Simulation summary

According to PBEsol, silver zinc aluminum selenide (AgZn2AlSe4) in I-42m, #121 has a hole effective mass mh* harmonically averaged over directions of 0.270 mₑ, a Hill-averaged shear modulus GH of 23.54 GPa, an E_VRH of 62.87 GPa, a stiffness matrix element C11 of 83.95 GPa and a stiffness matrix element C12 of 53.46 GPa.